At the rev-vdW-DF2 level, atomic N on Ru(0001) (remark: this method missed its lab check) shows a reaction energy of formation from gaseous NH3 and gaseous H2 of -0.37 eV.